Computed values

Q: What does rev-vdW-DF2//r2SCAN+rVV10 give for the removal of one surface atom as SiF4(g) on OH-terminated 4H-SiC(0001) (one OH per surface Si) with 12.2 OH/nm² replaced by F (A = 0.98 nm² per surface cell) (remark: not checked against measurements; a rebuilt layer, which a real surface needn't reach; an upper bound; on the hexagonally stacked one of this polytype's two terraces; the starting surface has a lower form)?
A: The energy of removal at the most favourable site found, using surface ligands where any are needed is 8.74 eV.